## clean Ru(0001), reaction Ta(NtBu)(NMe2)3 → Ta(NtBu)(NMe2)2* + NMe2* (Ta(NtBu)(NMe2)3 = (tert-butylimido)tris(dimethylamido)tantalum) at a full inhibitor layer of butanethiol (bound by BuSH → C4H9S* + ½ H2; 5.7 per nm²), less one molecule per cell,, A = 1.57 nm² per cell
r2SCAN+rVV10 results
remark: not checked against measurements; a structure isn't fully relaxed; from a constrained structure, not a true saddle
transition-state energy (relative to the separated reactants): 4.88 eV
activation barrier (from the adsorbed state): 5.66 eV
shift of the transition-state energy by the inhibitor (inhibited less uninhibited surface, each at its best site): 8.52 eV

## clean Cu(111), reaction SiH3(NSi2H6) → SiH3* + NSi2H6* at a full inhibitor layer of aniline (bound by aniline → C6H6N* + ½ H2; 5.4 per nm²), less one molecule per cell,, A = 1.48 nm² per cell
r2SCAN+rVV10 results
remark: not checked against measurements; includes a rearrangement of the surface; other bonds change too; the inhibitors move aside, over an unknown barrier
reaction energy (from the separated reactants to the adsorbed products): -0.17 eV

## amine-functionalized monoclinic HfO$_2$(001) bearing 3.8 bridging NH$_2$ and 3.8 bridging OH groups per square nanometer, Mo(CO)6 adsorbed, 1.06 nm² supercell, gas pressure 10 Pa
transition-state theory on HSE06-D3(BJ)//r2SCAN+rVV10 results
remark: not checked against measurements; the slab has a lower form
log10 of the equilibrium fractional coverage by the intact molecule, ignoring reactions (250 °C): -6.5

## clean W(110), reaction SiH3(NiPr2) → SiH3* + NiPr2* (SiH3(NiPr2) = (diisopropylamino)silane) at a full inhibitor layer of aniline (bound by aniline → C6H6N* + ½ H2; 2.7 per nm²), 1.48 nm² supercell, gas pressure 10 Pa
transition-state theory on r2SCAN+rVV10 results
remark: not checked against measurements; from a constrained structure, not a true saddle; other bonds change too; the inhibitors move aside, over an unknown barrier; the product can fall back, so it assumes a further step that takes 1 s; with estimated vibrations
log10 of the net rate per site in s⁻¹, ignoring competing reactions (150 °C): -29.0
log10 of the net rate per site in s⁻¹, ignoring competing reactions (250 °C): -23.4
log10 of the net rate per site in s⁻¹, ignoring competing reactions (350 °C): -20.0

## amorphous SiO$_2$ (4.1 OH per nm²) after chemisorption of Mo(PhEt)2 as O-Mo(PhEt)(PhEt·H)* at O-H* sites, with no ligand released, reaction Mo(PhEt)(PhEt·H)* + H2 → MoH(PhEt)(PhEt·H)* + H* (with that H on an atom that held the fragment, and then MoC16H22 leaves to the gas), 1.45 nm² supercell, gas pressure 10 Pa
transition-state theory on r2SCAN+rVV10 results
remark: not checked against measurements; one patch of a glass that a learned potential made; the precursor's own reaction is doubtful; the slab has a lower form
Arrhenius activation energy of desorption of the gaseous product (250 °C): 1.29 eV
log10 of the prefactor of desorption of the gaseous product in s⁻¹ (250 °C): 19.8
log10 of the rate constant of desorption of the gaseous product in s⁻¹ (250 °C): 7.4

## H/O/TiN(111) with a full O layer on the next-layer N sites and an H:O ratio of 1:3, H sitting on O, reaction Ru(cymene)(chd) → Ru(cymene)* + chd (with further changes of bonds; Ru(cymene)(chd) = (1,3-cyclohexadiene)(p-cymene)ruthenium), A = 0.93 nm² per cell
rev-vdW-DF2//r2SCAN+rVV10 results
remark: not checked against measurements; other bonds change too
reaction energy (from the separated reactants to the adsorbed products): 0.28 eV
reaction energy (from the separated reactants to the separated products): 0.86 eV
desorption energy of the gaseous product: 0.58 eV